DFT results

| Formula | Space group | System | Method | Remark | Result |
|---|---|---|---|---|---|
| monoclinic HfO2 | P2_1/c, #14 | defect pair of interstitial H and F at the O position, charge -2, on the O site with 4 Hf at 2.14 to 2.25 Å, atom: Hf with 1 H at 2.02 Å, 6 O at 2.06 to 2.33 Å and 1 F at 2.31 Å, 2.0 Å from the defect | PBEsol ΔSCF on r²SCAN geometries | such values missed their lab check, which had only other elements; the frozen core may make Hf's shifts 10 to 20% too large | Hf 4f core-level shift relative to the perfect crystal -1.25 eV |
| bare NiSi(010), in the setting Pnma, whose b is the shortest axis | - | surface Ni atom (bonded to H and 4 Si; 0.2 Å above the adsorbate-free surface's top heavy atom) beside intact adsorbed SiHMe3, coverage 0.89 per nm² | RPBE ΔSCF on r²SCAN+rVV10 geometries | its lab check passed, but had no case like this; the thin slab distorts; the surface is metastable, as it has a lower form | Ni 2p3/2 CLS relative to the substrate component -0.64 eV |
| amorphous InGaZnO_x (In/Ga/Zn molar ratio 10/1/1) | - | In atom (bonded to 4 O; 2.49 Å from the defect) at an O vacancy holding two H (charge 0; as two H on metals; the missing O was bonded to 3 In; nearest metals In at 1.7 Å, In at 2.3 Å, In at 2.3 Å, In at 3.1 Å and In at 3.6 Å) | r2SCAN | not checked against measurements; a learned potential made the glass; with the core hole its sign may differ | initial-state chemical shift of the In 1s binding energy from its mean in the defect-free film -0.10 eV; initial-state In 1s core-level shift (CLS) from the same atom's binding energy in the pristine structure -0.01 eV |
| non-crystalline Al2O3 with 7.2 surface OH groups per square nanometer | - | reaction Mo(C6H6)2 → Mo(C6H6)* + C6H6 at a full inhibitor layer of aniline (bound by aniline + OH* → C6H6N* + H2O; 4.5 per nm²), less one molecule per cell,, 1.11 nm² cell | HSE06-D3(BJ)//r²SCAN+rVV10 | not checked against measurements; from a constrained structure, not a true saddle; one patch of a glass that a learned potential made; the constraint may raise the top; the slab has a lower form | activation barrier relative to the adsorbed state 5.01 eV |
| amorphous InGaZnO_x (In/Ga/Zn molar ratio 3/2/1) | - | O atom (neighbours Ga at 1.84 Å (which has 4 O), Zn at 2.14 Å (6 O), In at 2.27 Å (5 O), In at 2.31 Å (6 O); 3.29 Å from the defect) at an O vacancy (charge +2; the missing O was bonded to 2 In, 1 Ga and 1 Zn; nearest metals Zn at 2.5 Å, In at 2.8 Å, Ga at 2.8 Å, In at 3.3 Å and In at 3.5 Å) | LAK ΔSCF on r²SCAN geometries | not checked against measurements; a learned potential made the glass; includes a lasting rearrangement of the glass; without the cell's charged background, about 0.2 eV higher per unit of positive charge | XPS chemical shift ΔE_b of the O 1s level relative to its mean in the defect-free film 0.21 eV |
| surface reaction AlH(ads) → Al(ads) + H(ads) on Rh(111) | - | - | rev-vdW-DF2 | an earlier saddle may be higher | Al–H distance in the transition state, breaking bond 2.33 Å; magnitude of the TS imaginary frequency with the slab atoms held fixed 311 cm⁻¹; net atomic Bader charges summed over the adsorbate in the transition state 1.11 e; change in forward activation energy on including zero-point energy -0.04 eV |
| amorphous InGaZnO_x (In/Ga/Zn molar ratio 1/3/6) | - | O atom (bonded to 1 In and 2 Ga; to 1 In, 2 Ga and 1 Zn without the defect; 2.24 Å from the defect) at an O vacancy holding one H (charge -1; as H on metal; the missing O was bonded to 2 In, 1 Ga and 1 Zn; nearest metals In at 2.0 Å, Zn at 2.0 Å, Ga at 2.5 Å, In at 2.6 Å and Zn at 3.1 Å) | LAK on r²SCAN geometries | such values missed their lab check; a learned potential made the glass; the structure isn't a minimum in HSE06; metals trap two of the electrons, and in HSE06 such forms are almost never as stable as charge +1; includes a lasting rearrangement of the glass | ¹⁷O QCC (C_Q) 4.18 MHz |
| Si (001) (2×1 phase, H-capped elsewhere) | - | band of the rock of BH2 bonded to two Si (mixed with the twist of BH2 bonded to two Si; one mode per cell) at the reacting site after the step B2H6(g) → BH3* + BH3(g) (at the two atoms of one dimer (bare Si and bare Si)), 2.4 nm² cell | PBEsol | the product may have lower forms | harmonic vibrational wavenumber ν̃ 549 cm⁻¹ |
| gas-phase ion-pair process e⁻ + TiCl2(OH)2 → TiCl2(OH)⁺ + OH⁻ + e⁻ | - | - | PBE0-D3(BJ)//ωB97X-D3(BJ) | not checked against measurements | reaction threshold energy from thermochemistry at 0 K 11.19 eV |
| gas-phase reaction CH3CH2SH + cyclo[OSiH2OSiH2] → CH3CH2SSiH2OSiH2OH | - | second reactant: a molecular model of a siloxane ring of two Si; surface modeled: silica | PBE0-D3(BJ)//ωB97X-D3(BJ) | not checked against measurements | heat of reaction ΔH at 298 K -92.9 kJ/mol |
| gaseous MoCl5(NCO)⁻ | - | doublet, anion of: pentachloro(isocyanato)molybdenum | ωB97X-D3(BJ) | - | zero-point vibrational energy 0.538 eV |
| bilayer of GaSe-type In2SSe (S-In-In-Se from the bottom) on InSe in AbbA AbbA stacking | - | sites lettered from the bottom, anions in capitals, strained to a common lattice | rev-vdW-DF2 | not checked against measurements | out-of-plane potential difference (top minus bottom, in vacuum) 235.9 mV |
| perovskite-type NaNbO3 | - | stress-free, space group R3c, pseudocubic axes a ≤ b ≤ c, single domain at 0 K and fixed strain | PBEsol | the same calculation in r2SCAN+rVV10 missed its lab check; functionals give different space groups; the cell is polar, so this may be a frozen ferroelectric's response | effective k value along a over ±1 MV/cm 55.1; ΔP_a at E = 1 MV/cm (stiffer polarity) 3.83 μC/cm2; dielectric energy density under 1 MV/cm applied in the less polarizable sense along a 1.78 J/cm³; ΔP_a at E = 1 MV/cm (softer polarity) 5.74 μC/cm2; stored energy density at 1 MV/cm along a (softer field polarity) 3.12 J/cm³ |
| clean Mo(110) | - | etch step CF4(g) → CF3 (on 3 Mo) + F (on 3 Mo) (CF4 breaking its C-F bond), 1.12 nm² cell | rev-vdW-DF2//r²SCAN+rVV10 | not checked against measurements | E_a from the adsorbed state 1.04 eV; energy of the transition state relative to the isolated reactants 0.91 eV; reverse barrier 2.85 eV; effective barrier, defined as the largest rise from any state to a later state 1.04 eV |
| gas-phase dissociative ionization e⁻ + SiHMeCl → SiMeCl + H⁺ + 2 e⁻ | - | - | B2GP-PLYP-D3(BJ)//ωB97X-D3(BJ) | not checked against measurements | reaction threshold energy from thermochemistry at 0 K 16.01 eV |
| ferroelectric NbLiO3 | R3c, #161 | interstitial Cu | DD-RSH-CAM | a lower state may be missing; a charge may not be stable; the guest may have taken a host atom's site; this method missed its lab check on levels | spectral width of the emission at room temperature (e⁻ capture, initial q = +3) 0.79 eV |